Simulation summary

DFT-r2SCAN gives CaSc₅Au₆ (Immm) an unscreened intraband plasma energy of 4.48 eV, a minimum unscreened plasma energy over polarizations of 3.99 eV, a lowest plasmon energy of 11.88 eV, a Q_LSP (−ε′/ε″) at 633 nm of 0.56, an α_s (opaque sample) of 40 % and a luminous transmittance of a 10 nm thick film of 56 %.
DFT-r2SCAN predicts that Ru₂RhPt (P4mm) has an unscreened intraband plasma energy of 8.25 eV, a minimum unscreened plasma energy over polarizations of 6.97 eV, a Q_LSP (−ε′/ε″) at 633 nm of 0.87, an α_s (opaque sample) of 19 %, a luminous transmittance of a 10 nm thick film of 9 % and a hyperbolic spectral bandwidth Δ(ħω) of 0.00 eV.
DFT-r2SCAN gives Ba₂PdAu₄Ge₃ (P4̄m2) an unscreened intraband plasma energy of 3.94 eV, a minimum unscreened plasma energy over polarizations of 2.34 eV, a lowest plasmon energy of 11.58 eV, an α_s (opaque sample) of 43 %, a luminous transmittance of a 10 nm thick film of 24 % and a hyperbolic spectral bandwidth Δ(ħω) of 0.00 eV.
DFT-r2SCAN predicts that Ta3InB2 (P63/mmc) has an unscreened intraband plasma energy of 3.11 eV, a minimum unscreened plasma energy over polarizations of 2.94 eV, a lowest plasmon energy of 20.03 eV, an α_s (opaque sample) of 48 %, a luminous transmittance of a 10 nm thick film of 25 % and a hyperbolic spectral bandwidth Δ(ħω) of 0.00 eV.
DFT-r2SCAN gives IrCu6Zn10 (P-31m) an unscreened intraband plasma energy of 5.49 eV, a minimum unscreened plasma energy over polarizations of 5.17 eV, a lowest plasmon energy of 13.69 eV, a Q_LSP (−ε′/ε″) at 633 nm of 0.72, an α_s (opaque sample) of 27 % and a luminous transmittance of a 10 nm thick film of 24 %.
DFT-r2SCAN gives Sc₃Pd (Immm) an unscreened intraband plasma energy of 4.02 eV, a minimum unscreened plasma energy over polarizations of 3.74 eV, a lowest plasmon energy of 7.44 eV, a Q_LSP (−ε′/ε″) at 633 nm of 0.23, an α_s (opaque sample) of 43 % and a luminous transmittance of a 10 nm thick film of 33 %.
DFT-r2SCAN predicts that Zr₆CuZn₅ (Immm) has an unscreened intraband plasma energy of 2.84 eV, a minimum unscreened plasma energy over polarizations of 2.59 eV, a lowest plasmon energy of 15.12 eV, an α_s (opaque sample) of 46 %, a luminous transmittance of a 10 nm thick film of 20 % and a hyperbolic spectral bandwidth Δ(ħω) of 0.00 eV.
DFT-r2SCAN predicts that La₂Pd₆As (C2/m) has an unscreened intraband plasma energy of 2.87 eV, a minimum unscreened plasma energy over polarizations of 2.60 eV, a lowest plasmon energy of 10.59 eV, an α_s (opaque sample) of 47 %, a luminous transmittance of a 10 nm thick film of 29 % and a hyperbolic spectral bandwidth Δ(ħω) of 0.00 eV.
DFT-r2SCAN predicts that CaPd₆Sn₄ (P6̄m2) has an unscreened intraband plasma energy of 3.69 eV, a minimum unscreened plasma energy over polarizations of 3.40 eV, a lowest plasmon energy of 13.29 eV, a Q_LSP (−ε′/ε″) at 633 nm of 0.05, an α_s (opaque sample) of 38 % and a luminous transmittance of a 10 nm thick film of 27 %.
DFT-r2SCAN predicts that Mn2WSi (Fm-3m) has an unscreened intraband plasma energy of 2.50 eV, a lowest plasmon energy of 23.46 eV, an interband transition threshold of 0.50 eV, an α_s (opaque sample) of 43 %, a luminous transmittance of a 10 nm thick film of 7 % and an interband ε_2 averaged over 800–2500 nm of 3.9.
DFT-r2SCAN predicts that Mg2Cu3In3 (P63/mcm) has an unscreened intraband plasma energy of 6.44 eV, a minimum unscreened plasma energy over polarizations of 6.05 eV, a lowest plasmon energy of 11.75 eV, a Q_LSP (−ε′/ε″) at 633 nm of 0.72, an α_s (opaque sample) of 20 % and a luminous transmittance of a 10 nm thick film of 14 %.
DFT-r2SCAN predicts that Na₂BaCd₂Sn₂ (R3̄m) has an unscreened intraband plasma energy of 1.64 eV, a minimum unscreened plasma energy over polarizations of 1.26 eV, a lowest plasmon energy of 9.74 eV, an α_s (opaque sample) of 54 %, a luminous transmittance of a 10 nm thick film of 26 % and a hyperbolic spectral bandwidth Δ(ħω) of 0.00 eV.
r²SCAN+rVV10 gives Co₃IrTe₈ (C2/m) an unscreened intraband plasma energy of 3.95 eV, a minimum unscreened plasma energy over polarizations of 2.97 eV, a lowest plasmon energy of 19.12 eV, an α_s (opaque sample) of 45 %, a luminous transmittance of a 10 nm thick film of 24 % and a hyperbolic spectral bandwidth Δ(ħω) of 0.00 eV.
DFT-r2SCAN predicts that ScCuSn (P6₃mc) has an unscreened intraband plasma energy of 1.98 eV, a minimum unscreened plasma energy over polarizations of 1.39 eV, a lowest plasmon energy of 14.04 eV, an α_s (opaque sample) of 49 %, a luminous transmittance of a 10 nm thick film of 21 % and a hyperbolic spectral bandwidth Δ(ħω) of 0.03 eV.
DFT-r2SCAN gives K₆InSn₂ (R3̄m) an unscreened intraband plasma energy of 2.06 eV, a minimum unscreened plasma energy over polarizations of 1.06 eV, a lowest plasmon energy of 6.79 eV, an α_s (opaque sample) of 61 %, a luminous transmittance of a 10 nm thick film of 50 % and a hyperbolic spectral bandwidth Δ(ħω) of 0.32 eV.
DFT-r2SCAN predicts that Ir₂Si (Fm3̄m) has an unscreened intraband plasma energy of 9.16 eV, a lowest plasmon energy of 3.85 eV, a photon-energy span of the clear window above the plasmon of 0.00 eV, a Q_LSP (−ε′/ε″) at 633 nm of 1.5, an α_s (opaque sample) of 20 % and a luminous transmittance of a 10 nm thick film of 40 %.